DFT results

With HSE06 on r²SCAN geometries, we obtain for a Ga atom (with a share of the trapped electrons; neighbours O at 1.86, 1.89 and 1.90 Å; nearest metal In at 2.64 Å; 4.2 Å from the defect) at interstitial H (charge -1; as a hydroxyl; nearest metals Zn at 2.5 Å, Ga at 2.5 Å, In at 2.6 Å, In at 2.7 Å and Zn at 3.0 Å) in InGaZnO₄ (amorphous, low density, 5.24 g/cm³) (remark: such values missed their lab check; a learned potential made the glass; metals trap two of the electrons, and in HSE06 such forms are almost never as stable as charge +1; includes a lasting rearrangement of the glass) a ⁷¹Ga quadrupolar coupling constant C_Q of 15.2 MHz and a ηQ of 0.71. With LAK on r²SCAN geometries, we obtain for a Ga atom (bonded to 4 O; 2.88 Å from the defect) at interstitial H (charge -1; as H on metal; nearest metals Ga at 1.6 Å, Ga at 1.9 Å, Ga at 2.8 Å, Ga at 2.9 Å and Ga at 2.9 Å) in amorphous Ga2O3 (remark: such values missed their lab check; a learned potential made the glass; usually not the lowest form at this charge) a ⁷¹Ga quadrupolar coupling constant C_Q of 13.7 MHz. With r2SCAN, we obtain for a Ga atom (bonded to 5 O; 3.46 Å from the defect) at interstitial H (charge -1; as H on metal; nearest metals In at 1.8 Å, In at 2.0 Å, Ga at 3.3 Å, Ga at 3.4 Å and Ga at 3.5 Å) in amorphous In-Ga oxide (In:Ga = 3:1) (remark: such values missed their lab check; a learned potential made the glass; usually not the lowest form at this charge; includes a lasting rearrangement of the glass; the sign means little, as η is near 1) a ⁷¹Ga quadrupolar coupling constant C_Q of -17.9 MHz and a ηQ of 0.93. With r2SCAN, we obtain for a Ga atom (bonded to 4 O; 3.28 Å from the defect) at interstitial H (charge -1; as a hydroxyl; nearest metals Zn at 2.5 Å, Zn at 2.6 Å, In at 2.7 Å, Ga at 3.0 Å and Zn at 3.0 Å) in non-crystalline In–Ga–Zn oxide with [In]:[Ga]:[Zn] = 1:3:6 (remark: such values missed their lab check; a learned potential made the glass; it may ionize in a larger cell; metals trap two of the electrons, and in HSE06 such forms are almost never as stable as charge +1; includes a lasting rearrangement of the glass) a ⁷¹Ga quadrupolar coupling constant C_Q of 19.1 MHz and a ηQ of 0.49. With HSE06 on r²SCAN geometries, we obtain for a Ga atom (bonded to 4 O; 3.19 Å from the defect) at interstitial H (charge -1; as a hydroxyl; nearest metals Zn at 2.5 Å, Zn at 2.5 Å, Zn at 2.5 Å, Ga at 3.2 Å and Ga at 3.2 Å) in non-crystalline In–Ga–Zn oxide with [In]:[Ga]:[Zn] = 1:2:1 (remark: such values missed their lab check; a learned potential made the glass; metals trap two of the electrons, and in HSE06 such forms are almost never as stable as charge +1; includes a lasting rearrangement of the glass) a ⁷¹Ga quadrupolar coupling constant C_Q of 10.9 MHz. With LAK on r²SCAN geometries, we obtain for a Ga atom (bonded to 4 O at 1.81 to 1.90 Å) in non-crystalline In–Ga–Zn oxide with [In]:[Ga]:[Zn] = 3:1:2 (defect-free, quenched sample 5) (remark: such values missed their lab check; a learned potential made the glass) a ⁷¹Ga quadrupolar coupling constant C_Q of -13.0 MHz. Calculations on a Ga atom (neighbours O at 1.84, 1.85, 1.98 and 2.28 Å; H at 1.60 Å; nearest metal Ga at 3.03 Å; 1.6 Å from the defect) at an O vacancy holding one H (charge +1; as H on metal; the missing O was bonded to 3 Ga; nearest metals Ga at 1.8 Å, Ga at 2.0 Å, Ga at 2.2 Å, Ga at 3.1 Å and Zn at 3.1 Å) in non-crystalline In–Ga–Zn oxide with [In]:[Ga]:[Zn] = 1:4:1 with r2SCAN (remark: such values missed their lab check; a learned potential made the glass) yield a ⁷¹Ga quadrupolar coupling constant C_Q of -21.8 MHz and a ηQ of 0.81. With r2SCAN, we obtain for a Ga atom (bonded to 4 O; 3.24 Å from the defect) at interstitial H (charge -1; as H on metal; nearest metals In at 1.7 Å, In at 2.0 Å, Ga at 3.2 Å, Ga at 3.5 Å and In at 3.5 Å) in a-InGaO (In:Ga = 1:1) (remark: such values missed their lab check; a learned potential made the glass; usually not the lowest form at this charge; includes a lasting rearrangement of the glass) a ⁷¹Ga quadrupolar coupling constant C_Q of -9.4 MHz and a ηQ of 0.28. With LAK on r²SCAN geometries, we obtain for a Ga atom (bonded to 5 O; to 4 O without the defect; 3.81 Å from the defect) at an O vacancy holding two H (charge 0; as two H on metals; the missing O was bonded to 2 In and 1 Ga; nearest metals Ga at 1.8 Å, In at 2.1 Å, Zn at 3.0 Å, In at 3.2 Å and Zn at 3.4 Å) in non-crystalline In–Ga–Zn oxide with [In]:[Ga]:[Zn] = 5:1:6 (remark: such values missed their lab check; a learned potential made the glass; includes a lasting rearrangement of the glass; the sign means little, as η is near 1) a ⁷¹Ga quadrupolar coupling constant C_Q of -6.7 MHz. With r²SCAN with semicore states, we obtain for a Ga atom (bonded to 5 O at 1.84 to 2.11 Å) in non-crystalline In–Ga–Zn oxide with [In]:[Ga]:[Zn] = 2:2:1 (defect-free, quenched sample 5) (remark: such values missed their lab check; a learned potential made the glass; the sign means little, as η is near 1) a ⁷¹Ga quadrupolar coupling constant C_Q of 29.7 MHz. With r²SCAN with semicore states, we obtain for a Ga atom (bonded to 5 O at 1.85 to 2.08 Å) in a-GaZnO (Ga:Zn = 2:1) (defect-free, quenched sample 1) (remark: such values missed their lab check; a learned potential made the glass) a ⁷¹Ga quadrupolar coupling constant C_Q of 16.7 MHz. Calculations on a Ga atom (bonded to 4 O; 3.94 Å from the defect) at an O vacancy holding one H (charge -1; as H on metal; the missing O was bonded to 1 In and 3 Ga; nearest metals Ga at 1.8 Å, Ga at 2.2 Å, In at 2.2 Å, Ga at 2.4 Å and Ga at 3.0 Å) in non-crystalline In–Ga–Zn oxide with [In]:[Ga]:[Zn] = 1:3:2 with r2SCAN (remark: such values missed their lab check; a learned potential made the glass; metals trap two of the electrons, and in HSE06 such forms are almost never as stable as charge +1; includes a lasting rearrangement of the glass) yield a ⁷¹Ga quadrupolar coupling constant C_Q of -17.1 MHz and a ηQ of 0.56. With LAK on r²SCAN geometries, we obtain for a Ga atom (with a share of the trapped electrons; neighbours O at 1.90, 1.93 and 2.14 Å; nearest metal Ga at 2.55 Å; 1.46 Å from the defect) at an O vacancy (charge 0; the missing O was bonded to 2 Ga and 1 Zn; nearest metals Ga at 1.5 Å, Ga at 1.8 Å, Ga at 3.2 Å, Zn at 3.3 Å and Zn at 3.4 Å) in non-crystalline In–Ga–Zn oxide with [In]:[Ga]:[Zn] = 1:1:2 (remark: such values missed their lab check; a learned potential made the glass; includes a lasting rearrangement of the glass; the sign means little, as η is near 1) a ⁷¹Ga quadrupolar coupling constant C_Q of -22.8 MHz and a ηQ of 0.96. With HSE06 on r²SCAN geometries, we obtain for a Ga atom (bonded to 4 O; 2.90 Å from the defect) at interstitial H (charge -1; as a hydroxyl; nearest metals Zn at 2.4 Å, Ga at 2.9 Å, In at 2.9 Å, In at 2.9 Å and In at 3.0 Å) in non-crystalline In–Ga–Zn oxide with [In]:[Ga]:[Zn] = 2:1:1 (remark: such values missed their lab check; a learned potential made the glass; it may ionize in a larger cell; metals trap two of the electrons, and in HSE06 such forms are almost never as stable as charge +1) a ⁷¹Ga quadrupolar coupling constant C_Q of -17.4 MHz. Calculations on a Ga atom (bonded to 4 O at 1.79 to 1.89 Å) (the lower in coupling of 2 such) in a-GaZnO (Ga:Zn = 5:1) (defect-free, quenched sample 2) with LAK on r²SCAN geometries (remark: such values missed their lab check; a learned potential made the glass) yield a ⁷¹Ga quadrupolar coupling constant C_Q of 10.9 MHz. With HSE06 on r²SCAN geometries, we obtain for a Ga atom (bonded to 6 O; 3.68 Å from the defect) at interstitial H (charge -1; as H on metal; nearest metals Ga at 1.5 Å, Ga at 2.5 Å, In at 2.5 Å, Ga at 3.0 Å and Ga at 3.2 Å) in a-InGaO (In:Ga = 1:5) (remark: such values missed their lab check; a learned potential made the glass; usually not the lowest form at this charge; includes a lasting rearrangement of the glass; the sign means little, as η is near 1) a ⁷¹Ga quadrupolar coupling constant C_Q of -7.7 MHz. With r2SCAN, we obtain for a Ga atom (bonded to 4 O; 3.91 Å from the defect) at interstitial H (charge -1; as a hydroxyl; nearest metals Zn at 2.4 Å, Zn at 2.6 Å, Zn at 2.6 Å, Ga at 2.7 Å and In at 2.7 Å) in non-crystalline In–Ga–Zn oxide with [In]:[Ga]:[Zn] = 1:1:4 (remark: such values missed their lab check; a learned potential made the glass; the structure isn't a minimum in HSE06; it may ionize in a larger cell; metals trap two of the electrons, and in HSE06 such forms are almost never as stable as charge +1; the sign means little, as η is near 1) a ⁷¹Ga quadrupolar coupling constant C_Q of 10.1 MHz and a ηQ of 0.94. With LAK on r²SCAN geometries, we obtain for a Ga atom (bonded to 4 O; 3.33 Å from the defect) at interstitial H (charge +1; as a hydroxyl; nearest metals Ga at 2.3 Å, Ga at 2.5 Å, In at 2.7 Å, In at 3.1 Å and In at 3.3 Å) in a-InGaO (In:Ga = 2:1) (remark: such values missed their lab check; a learned potential made the glass; includes a lasting rearrangement of the glass) a ⁷¹Ga quadrupolar coupling constant C_Q of 18.2 MHz. Calculations on a Ga atom (bonded to 4 O; 3.82 Å from the defect) at an O vacancy (charge +2; the missing O was bonded to 2 In, 1 Ga and 1 Zn; nearest metals Ga at 2.0 Å, In at 2.1 Å, In at 2.5 Å, Zn at 2.6 Å and Zn at 3.2 Å) in non-crystalline In–Ga–Zn oxide with [In]:[Ga]:[Zn] = 4:2:3 with LAK on r²SCAN geometries (remark: such values missed their lab check; a learned potential made the glass) yield a ⁷¹Ga quadrupolar coupling constant C_Q of 18.0 MHz.